When BiSb3Te4Br4 [Cm, no. 8] is calculated with r²SCAN+D4 (remark: doubtful: it includes the strain energy of another functional's geometry), the energy relative to the composition-weighted average of SbTeBr and BiTeBr in their P21/m forms is -0.914 meV atom⁻¹.